Computed values

According to r²SCAN, RuNiCu intermetallic [Imm2] (+1.6% [010] uniaxial strain) has a mean density of states in a window of roughly ±0.2 eV centred on E_F of 1.424 states/eV per atom, a mean carrier speed at the Fermi energy of 2.126 10⁵ m/s, an E_strain of 1.058 meV/atom and an applied uniaxial stress (σ > 0 for tension) of 1.787 GPa.
According to optB88-vdW, Ta2MoSe4Te2 [P3m1] (+4.5% biaxial strain in the (0001) plane) has a mean density of states in a window of roughly ±0.2 eV centred on E_F of 0.727 states/eV per atom.
At the r²SCAN level, the indium gallium aluminum nitride In6GaAlN8 [P3m1] (+1.2% equibiaxial strain in (0001)) shows an electron band mass of 0.08 m_e.
According to MACE-MPA-0 (machine-learned potential), the strontium bismuth titanium oxide SrBi2TiO6 [R3] has a G_Hill of 22.08 GPa, a VRH Young's modulus of 60.18 GPa, a c11 of 142.2 GPa, a c12 of 109.8 GPa, a c13 of 31.63 GPa and a c33 of 87.06 GPa.
According to PET-OMat-S (machine-learned potential), Na2AgAuSe2 [P-6m2] has an incompressibility of 34 GPa.
At the HSE06 level, MnPt4Li3 intermetallic [Pmmm] shows a magnetic moment per atom of 0.59 μB/atom.
At the r²SCAN level, LiNbO3-type ZnTiO3 (+1.5% [0001]/[1-100] shear strain) shows an E_strain of 0.473 meV/atom and a shearing stress (τ) of 1.062 GPa.
At the rVV10 level, C30H20 [P-1] (remark: doubtful) shows an electron band mass of 4.98 m_e.
According to WC, graţianite (MnBi2S4) (ferromagnetic (001) sheets with alternating magnetization) has a magnetic moment per atom of 0.00 μB/atom.
At the r2SCAN+rVV10 level, W4TeS7 [R3m] shows a D_calc of 7.759 g/cm³, a mean NN distance of 2.434 Å, a lattice parameter along the a axis of 6.423 Å, a lattice parameter c of 19.54 Å and an average distance from the W site to its 6 nearest neighbors of 2.449 Å.
At the r²SCAN level, the lithium magnesium nickel hydride Li2MgNi3H9 [P-3m1] shows a lattice parameter along the a axis of 4.594 Å, a lattice parameter c of 5.614 Å, a D_calc of 3.615 g/cm³, a mean NN distance of 1.744 Å, a shortest Li–X distance (X in the first shell) of 2.213 Å and a maximum first-shell Li–neighbour separation r_max of 2.373 Å.
At the SCAN level, the zirconium germanide ZrGe [Pnma] (under an applied pressure of 4 GPa) shows an atomic volume of 18.1 Å³ per atom.
According to HSE06, Ir5InAl4 intermetallic [P4/mmm] has a formation energy from the elements of -0.99 eV/atom.
According to rVV10, C23H11F5Se2S2 [P-1] (remark: without LO-TO splitting) has a highest phonon wavenumber at q = 0 (without LO–TO splitting) of 3177 1/cm.
At the HSE06 level, ZrSiS4 [I41/amd] shows a D_calc of 3.256 g/cm³, a mean NN distance of 2.200 Å, a lattice parameter along the a axis of 8.302 Å, a lattice parameter c of 7.325 Å and an average distance from the S site to the atoms in its nearest-neighbour shell of 2.110 Å.
According to r²SCAN, WOs3 intermetallic [Pmmn] has an atomic volume of 14.5 Å³ per atom.